Crystal  Space group  Case  measured  Functional  Remark  Result
Mg2HgZnSeTe3  Amm2  -  -  HSE  -  calculated band gap Eg 1.5 eV
tetragonal FeCo4In5  P4/mmm  -  -  r²SCAN+rVV10  -  calculated band gap Eg 0.0 eV
monoclinic Ba2Bi2O7  C2/m  -3.6% biaxial strain in the (010) plane  -  r²SCAN-L  -  calculated band gap Eg 1.2 eV
tetragonal NaNi2BiF8  I422  -  -  r²SCAN  -  maximum site-projected spin moment 1.770 Bohr magnetons
hcp Ar  -  at 4 GPa  Ar (solid, Fm-3m) at ambient pressure: electron mass 0.5 m_e (from Wannier series of Xe impurity, impurity exciton spectra)  HSE06+D3  -  CBM effective mass 0.48 mₑ
cubic Ni11Si5  Pm-3m  -  -  HSE  -  calculated band gap Eg 0.0 eV
rhombohedral Ga2Se2S  R3m  -  -  r²SCAN+rVV10  -  νH 0.275
ZrSnTe4  Cmc21  -  -  PET-OMat-S+D3(BJ) (machine-learned potential)  -  lowest optical phonon frequency at Γ (imaginary shown as negative) 27.46 cm⁻¹
AuAgSi4P4  P2/c  -  -  PET-OMat-S (machine-learned potential)  -  incompressibility 52 GPa
V5Ru4Co  P4/mmm  -  -  LAK  -  density of states within about 0.2 eV of the Fermi energy 0.706 states/eV per atom; near-EF spin polarization 69.69 %; maximum site-projected spin moment 1.677 Bohr magnetons
LiIr2CuO6  R3  -  -  MACE-MPA-0 (machine-learned potential)  -  G_Hill 53.87 GPa; Young's modulus E in the Hill approximation 146.6 GPa; C11 287.8 GPa; C12 168.0 GPa; C13 152.2 GPa; C33 165.4 GPa
monoclinic Ag2HgSiSe2Te2  Cm  Cm order with 50% unlike pairs  -  DFT-LDA  doubtful: it includes the strain energy of another functional's geometry  configurational energy (Fmm2 ordering taken as zero) -4.805 meV per atom
tetragonal PtTi4Al5  P4/m  -  -  SevenNet-l3i5 (machine-learned potential)  doubtful: it relaxed to a cell whose proportions differ from the given one's by over 8%  mean atomic volume 16 A^3/atom
trigonal CaCu2Se2  P-3m1  on the lattice of CaCu2S2  -  v2-sregTM  -  mh* (harmonic average over directions) 0.328 mₑ
orthorhombic LaCoIr  Imma  at 10 GPa  -  r²SCAN  -  mean atomic volume 16 A^3/atom
hexagonal Zr2FeSi3  P6_3/mmc  -  -  MACE-MPA-0 (machine-learned potential)  -  ΔHf -0.6 eV atom⁻¹
LaDyNi4Ga2  P-6m2  -  -  GGA-PBEsol  -  total magnetic moment per atom 0.6 Bohr magnetons per atom
orthorhombic ordered LaTiHf0.5Zr0.5Pt2  C222  -  -  HSE  without LO-TO splitting  highest optical phonon frequency at Γ 277 cm⁻¹
tetragonal SrAg2GeSi  I4mm  -  -  PET-OMat-S (machine-learned potential)  -  G_Hill 35.21 GPa; Young's modulus E in the Hill approximation 89.02 GPa; C11 110.2 GPa; C12 25.82 GPa; C13 47.19 GPa; C33 107.1 GPa
monoclinic Mg2TlAl2  P2/m  -  -  HSEsol+SOC  doubtful  density of states within about 0.2 eV of the Fermi energy 0.330 states/eV per atom
Sc3CrN4  P2/c  -  -  MACE-MPA-0 (machine-learned potential)  -  mean atomic volume 11 A^3/atom
tetragonal ordered GaAs0.4Sb0.6  I-4m2  +1.6% uniaxial strain along [110]  -  r²SCAN  -  mean atomic volume 26 A^3/atom
CoNiIn12  I4/mmm  +1.5% biaxial strain in the (110) plane  -  r²SCAN  doubtful  strain energy Es 2.994 meV per atom
CH3Cl3Sn  Pnma  +2.4% shear strain between [001] and [010]  -  PBEsol+D3(BJ)  doubtful  mh* (harmonic average over directions) 1.740 mₑ